Simulation summary

Compound, Case, Method, Remark, Quadrupole coupling C_Q of ⁷¹Ga [MHz], Field-gradient asymmetry η
low-density a-InGaZnO4 (ρ = 4.75 g/cm³), "Ga atom (bonded to 4 O at 1.84 to 1.92 Å), defect-free, quenched sample 5", r2SCAN meta-GGA, such values missed their lab check; a learned potential made the glass, 24.7, 0.82